Computed values

Within hybrid DFT (HSE06), Au on Si's site next to interstitial F in diamond cubic Si in Fd-3m (charge +1, spin 1/2, about Cs symmetry) is found to have a net spin on all the Au atoms of 0.12 electrons, a net spin on all the F atoms of 0.01 electrons and a net spin on all the Si atoms of 0.87 electrons.